According to transition-state theory on r²SCAN+rVV10, the reaction Ru(tmm)(CO)3 → Ru(CO)3* + tmm* (Ru(tmm)(CO)3 = tricarbonyl(trimethylenemethane)ruthenium) at a full inhibitor layer of butanoic acid (bound by nPrCOOH → C4H7O2* + ½ H2; 6.1 per nm²) on bare Cu(111) (1.48 nm² cell, gas at 10 Pa) (remark: not checked against measurements; a surface atom is drawn up, over an unknown barrier; from a constrained structure, not a true saddle; its electronic state is in doubt; the final products' energy is unknown; the inhibitors move aside, over an unknown barrier; with estimated vibrations) has a log10 of the net turnover frequency in s⁻¹ at 150 °C, neglecting competing reactions of -42.0, a log10 of the net turnover frequency in s⁻¹ at 250 °C, neglecting competing reactions of -34.1 and a log10 of the net turnover frequency in s⁻¹ at 350 °C, neglecting competing reactions of -28.7.
At the transition-state theory on HSE06-D3(BJ)//r²SCAN+rVV10 level, the reaction Hf(NMe2)4 → HfC8H24N4(H)* (in which the surface's O-H bond parts, with what it took from the surface in brackets; Hf(NMe2)4 = tetrakis(dimethylamido)hafnium) at a full inhibitor layer of isopropanol (bound by iPrOH + OH* → C3H7O* + H2O; 5.0 per nm²) on amorphous HfO2 with 6.7 OH per nm² (1.19 nm² cell, gas at 10 Pa) (remark: not checked against measurements; a product has no bond to the surface, and might desorb; one patch of a glass that a learned potential made; the product can fall back, so it assumes a further step that takes 1 s; with estimated vibrations) shows a log10 of the net turnover frequency in s⁻¹ at 150 °C, neglecting competing reactions of -30.7, a log10 of the net turnover frequency in s⁻¹ at 250 °C, neglecting competing reactions of -28.8 and a log10 of the net turnover frequency in s⁻¹ at 350 °C, neglecting competing reactions of -27.5.
According to transition-state theory on rev-vdW-DF2//r²SCAN+rVV10, the reaction [C5H9O2]* + Mo(CO)6 → [C5H9O2]Mo(CO)5* + CO at a full inhibitor layer of pivalic acid (bound by tBuCOOH → C5H9O2* + ½ H2; 3.9 per nm²) on clean TiN(100) (supercell area 1.78 nm², p_gas = 10 Pa) (remark: not checked against measurements; from a constrained structure, not a true saddle; its electronic state is in doubt; the final products' energy is unknown; the reference layer relaxed to a lower form; with estimated vibrations) has a log10 of the net turnover frequency in s⁻¹ at 150 °C, neglecting competing reactions of -67.2, a log10 of the net turnover frequency in s⁻¹ at 250 °C, neglecting competing reactions of -54.7 and a log10 of the net turnover frequency in s⁻¹ at 350 °C, neglecting competing reactions of -46.2.
According to transition-state theory on optB88-vdW//r²SCAN+rVV10, the reaction [C4H9S]* + AlEt3 → Et* + [C4H9S]AlEt2 (AlEt3 = triethylaluminium) at a full inhibitor layer of butanethiol (bound by BuSH → C4H9S* + ½ H2; 5.7 per nm²), less one molecule per cell, on bare Ru(0001) (1.57 nm² cell, gas at 10 Pa) (remark: not checked against measurements; no saddle was found; the products lie above the transition state; with estimated vibrations) has a log10 of the net turnover frequency in s⁻¹ at 150 °C, neglecting competing reactions of -11.1, a log10 of the net turnover frequency in s⁻¹ at 250 °C, neglecting competing reactions of -8.2 and a log10 of the net turnover frequency in s⁻¹ at 350 °C, neglecting competing reactions of -6.3.